crystal & symmetry & case & functional & result \\
\hline
ZnAlPS & R3m & As on S's site & r2SCAN, against HSE06's band edges & acceptor ionisation energy (EA − EV) 0.70 eV; min(ET − EV, EC − ET) for the deepest defect level 0.70 eV \\
orthorhombic AlGaN2 & Pna21, no. 33 & - & HSE06 & theoretical direct gap Eg^dir 4.40 eV; theoretical Eg (with SOC) 4.40 eV; D_calc 4.76 g/cm^3; formation energy with respect to competing phases 2 meV atom⁻¹ \\
CdIn2GeN4 & I-42m & (102) surface & r2SCAN+rVV10 & ionisation energy 5.4 eV \\
Pt (platinum) & - & (1 1 1) facet & r2SCAN & r2SCAN-calculated hydrogen adsorption energy ΔE_H -0.54 eV; E_ads of CO (r2SCAN) -1.91 eV; r2SCAN adsorption energy of H relative to that of CO 1.37 eV \\
trigonal FeCd2I6 & P-31m, no. 162 & - & r2SCAN+rVV10 & ΔHf -0.6 eV atom⁻¹ \\
tetragonal ZnCuAgSiTe4 & I-4, no. 82 & neutral missing Cu atom (v_Cu), Cu-rich growth conditions & r2SCAN & defect formation energy 0.2 eV \\
monoclinic RuAsTe & P21/c, no. 14 & - & HSE06 & theoretical direct gap Eg^dir 1.86 eV; theoretical Eg (with SOC) 1.62 eV \\
tetragonal CdAsP & P41212, no. 92 & - & HSE06 & theoretical energy band gap 1.8 eV \\